First-principles data

Crystal, Case, Theory, Remark, Enthalpy at 298 K relative to the separated reactants [kJ/mol]
reactant complex of the gas-phase abstraction Co(Me-amd)2 + CH3 → Co(CH3NC(CH2)NCH3)(Me-amd) + CH4, "quintet; Me-amd: N,N'-dimethylacetamidinate", PW6B95-D3(BJ)//ωB97X-D3(BJ), not checked against measurements, -8.0